Computed values

Formula & Space group & System & Theory & Remark & Surface energy [J/m2] \\
\hline
Cs4Se3Zn(201) surface & Pnma & - & r2SCAN+rVV10 & - & 0.27 \\
Ga3Pt5(221) surface & Cmmm & - & DFT-r2SCAN & - & 1.23 \\
BiO3Zn(01-12) surface & R3 & - & DFT-r2SCAN & - & 0.52 \\
GaMg11S4Se8(010) surface & P1 & - & DFT-r2SCAN & may be polar & 0.55 \\
MnO5Sn2(110) surface & Cmcm & - & DFT-r2SCAN & - & 0.84 \\
As6Mg4Rh7(211) surface & Im-3m & - & DFT-r2SCAN & - & 1.23 \\
AgTe2Y(001) surface & P-42_1m & - & DFT-r2SCAN & - & 0.37 \\
half-Heusler IrSnTa(100) surface & - & - & DFT-r2SCAN & - & 2.55 \\
B8CoFe(111) surface & Pmn2_1 & - & DFT-r2SCAN & - & 2.04 \\
Bi2Zr(110) surface & I4/mcm & - & DFT-r2SCAN & - & 0.84 \\
Sb7Te(20-1) surface & C2/m & - & r2SCAN+rVV10 & - & 0.43 \\
OsP4Si2(021) surface & Cm & - & DFT-r2SCAN & may be polar & 1.45 \\
ZrTiN2 & R-3m & (10-14) surface & DFT-r2SCAN & - & 1.65 \\
LiZn6RuMo16O56 & P1 & (010) surface & DFT-r2SCAN & may be polar & 0.19 \\
Sr16Bi7PdSc7HfO48 & P-1 & (110) surface & DFT-r2SCAN & - & 1.18 \\
Na12Nb4O17(001) surface & P1 & - & DFT-r2SCAN & - & 0.73 \\
Ba3O9Rh2(11-26) surface & R-3c & - & DFT-r2SCAN & - & 0.62 \\
monoclinic cobalt diantimonide(100) surface & P2_1/c & ISPIN = 1 & DFT-r2SCAN & - & 0.90 \\
Nb7O40ReRhTa7(11-1) surface & Cm & - & DFT-r2SCAN & may be polar & 1.01 \\
C2NTaTi2(10-11) surface & P6_3/mmc & - & DFT-r2SCAN & - & 2.59 \\
Cs8HfMo6O24(11-1) surface & C2/m & - & DFT-r2SCAN & - & 0.18 \\
MoO40Pb8Ti15(100) surface & Pm & - & DFT-r2SCAN & - & 0.53 \\
Y5RhSn4 & Cmcm & (001) surface & DFT-r2SCAN & - & 0.97 \\
NbRbTe2(0001) surface & P6_3/mmc & - & r2SCAN+rVV10 & - & 0.51 \\
orthorhombic WO2 & Pnma & (101) surface & DFT-r2SCAN & - & 1.69 \\
IrOsSb2Zr2(201) surface & P-4m2 & - & DFT-r2SCAN & - & 1.65 \\
Be3ZnGa4As4Te4 & P2221 & (021) surface & DFT-r2SCAN & - & 0.56 \\
dihafnium nitride(111) surface & Pnnm & - & DFT-r2SCAN & - & 2.19 \\
Sc3HfSiO4(AsO4)3 & P-4m2 & (110) surface & DFT-r2SCAN & - & 1.05 \\
FeNiSn(001) surface & Cmcm & - & DFT-r2SCAN & - & 1.17 \\
NdNi4In & F-43m & (211) surface, no spin & DFT-r2SCAN & - & 1.60 \\
Ta6Ga2Ge9As & C2 & (001) surface & DFT (LDA) & - & 1.65 \\